Computed values

HSE06 gives V_{In} (q = 0) (site 2 of 4) in In2AlAs2Sb in P1, no. 1 (24-site supercell) a calculated occupied-unoccupied gap of 0.000 eV.